First-principles data

clean Ge(001)-2×1, reaction PH3(g) → PH2* + H* (dissociative adsorption) at the two atoms of one dimer (bare Ge and bare Ge), 2.56 nm² cell | HSE06-D3(BJ)//r2SCAN+rVV10 (remark: not checked against measurements) | adsorption energy before reaction (negative if bound) -1.13 eV | product energy referenced to the separated reactants -1.61 eV
gaseous Mo(O)Et, name: ethyloxomolybdenum | B2GP-PLYP-D3(BJ)//ωB97X-D3(BJ) (remark: not checked against measurements; spin-contaminated) | VEA 0.53 eV